Within r²SCAN, of the electrons alone, BaB2O4 (C2) is found to have a linear birefringence of 0.146 and an optical refractive index of 1.642. In experiments on BaB2O4 (β, R3c), the size of the birefringence is 0.12 (single crystal, at 532 nm) and the refractive index is 1.66 (single crystal).
rhombohedral O$_{3}$Sb$_{2}$ (R32, no. 155) was studied in HSE06 hybrid DFT, where its theoretical band gap equals 3.50 eV. When O3Sb2 (senarmontite, Fd-3m) is measured, the band gap is 4.2 eV.